Computed values

## hydroxylated bixbyite In2O3(111), with 3.4 bridging OH per nm², surface In atom (bonded to 5 O, and to O of the adsorbate; 1.2 Å below the adsorbate-free surface's top heavy atom; In-O 2.09 to 2.48 Å, In-adsorbate O 2.12 Å) beside intact adsorbed HCOOH, coverage 0.56 per nm²
PBEsol ΔSCF on r2SCAN+rVV10 geometries results
remark: its calibration, in a metal, may not carry over; at best metastable, as a reacted form is lower
In 3d5/2 binding energy (referenced to the vacuum level of the adsorbate-free surface, calibrated to one measured line): 448.67 eV

## Ni-doped Σ13 (320)[001] symmetric tilt GB in fcc Cu, substitutional solute on the Cu site, 4.34 atoms nm⁻²
PBEsol + Landauer transport results
remark: the same calculation in r2SCAN missed its lab check on pure metals' clean boundaries; the solute hardly binds there; the solute's site lies off the boundary plane; may not be converged
increase in resistance-area product over the clean boundary: 0.071 fΩ m²
area-normalized resistance: 0.186 fΩ m²
mean electron reflection probability: 17.9 %
ballistic Landauer conductance per unit area: 0.9578 ×10¹⁵ S/m²

## gaseous POF, name: fluorooxophosphorus
binary-encounter-Bethe (BEB) theory on Hartree-Fock orbitals with an ωB97M-V threshold results
remark: this method missed its lab check
σ_max (total electron-impact ionization): 4.80 Å²

## elementary step MoP(PF3)4* → MoP(PF3)3* + PF3* on the Mo/N termination of β-Mo2N(001)
harmonic transition-state theory on rev-vdW-DF2 results
remark: this method missed its lab check on barriers; the barrier may be too low, as DFT didn't follow the whole path; an earlier saddle may be higher
log10 of the backward rate constant in site⁻¹ s⁻¹ at 300 °C and unit coverages: 0.6